Calculated properties

- C2Cs2Pt in P-3m1, no. 164: r²SCAN, from the elastic constants longitudinal sound speed of a polycrystal 3.25 km/s, shear sound speed of a polycrystal 1.68 km/s, Debye temperature from the elastic constants 133 K
- As4Ga2GeHg in I-42m, no. 121: r²SCAN+rVV10, from the elastic constants longitudinal sound speed of a polycrystal 4.41 km/s, shear sound speed of a polycrystal 2.50 km/s, Debye temperature from the elastic constants 286 K
- MgO4Te in P21/c, no. 14: r²SCAN, from the elastic constants longitudinal sound speed of a polycrystal 7.18 km/s, shear sound speed of a polycrystal 4.24 km/s, Debye temperature from the elastic constants 614 K
- zircon-type hafnium silicate: r²SCAN, from the elastic constants longitudinal sound speed of a polycrystal 7.49 km/s, shear sound speed of a polycrystal 4.06 km/s, Debye temperature from the elastic constants 602 K
- CaHfN2 in R-3m: r²SCAN, from the elastic constants longitudinal sound speed of a polycrystal 6.85 km/s, shear sound speed of a polycrystal 4.24 km/s, Debye temperature from the elastic constants 591 K
- LaO12Sc4Y3 in Pm, no. 6: r²SCAN, from the elastic constants longitudinal sound speed of a polycrystal 7.52 km/s, shear sound speed of a polycrystal 4.12 km/s, Debye temperature from the elastic constants 587 K
- Zn2PN3 in Cmc21: r²SCAN, from the elastic constants longitudinal sound speed of a polycrystal 7.88 km/s, shear sound speed of a polycrystal 4.41 km/s, Debye temperature from the elastic constants 668 K
- triclinic CaGe2O5: r²SCAN, from the elastic constants longitudinal sound speed of a polycrystal 6.76 km/s, shear sound speed of a polycrystal 3.65 km/s, Debye temperature from the elastic constants 532 K
- Bi2ClLaO4 in P4/mmm, no. 123: r²SCAN+rVV10, from the elastic constants longitudinal sound speed of a polycrystal 3.98 km/s, shear sound speed of a polycrystal 2.13 km/s, Debye temperature from the elastic constants 259 K
- Cu4Si4Zr3 in Immm, no. 71: r²SCAN, from the elastic constants longitudinal sound speed of a polycrystal 6.56 km/s, shear sound speed of a polycrystal 3.78 km/s, Debye temperature from the elastic constants 505 K
- chalcopyrite silver gallium selenide: r²SCAN+rVV10, from the elastic constants longitudinal sound speed of a polycrystal 3.75 km/s, shear sound speed of a polycrystal 1.62 km/s, Debye temperature from the elastic constants 186 K [lab value: Debye temperature 156 K (chalcopyrite)]
- GaS6Sc3 in R3, no. 146: r²SCAN, from the elastic constants longitudinal sound speed of a polycrystal 6.34 km/s, shear sound speed of a polycrystal 3.13 km/s, Debye temperature from the elastic constants 380 K